Computed values

| formula | space group | theory | volume [Å³ per atom] |
|---|---|---|---|
| PtThSe | P4/nmm | r2SCAN meta-GGA | 23 |